Computed values

trigonal VWZn in P3m1 by BEEF-vdW → mean atomic volume 14.7 A^3/atom
trigonal RuAl4Ni5 in P3m1 by PET-OMat-S (machine-learned potential) → Voigt–Reuss–Hill shear modulus 33.48 GPa, Young's modulus (Voigt–Reuss–Hill average) 92.48 GPa, elastic stiffness constant C11 213.5 GPa, elastic stiffness constant C12 113.5 GPa, elastic stiffness constant C13 83.83 GPa, elastic stiffness constant C33 186.8 GPa
monoclinic Mn2FePtNi8 in Cm, -1.6% biaxial strain in the (100) plane by GGA-PBEsol → magnetic moment per atom 1.18 μB/atom
tetragonal TiCr2Pt9 in P4/mmm by MACE-MPA-0 (machine-learned potential) → minimum optical phonon frequency ω_min at the Γ point (imaginary modes negative) 63.30 cm-1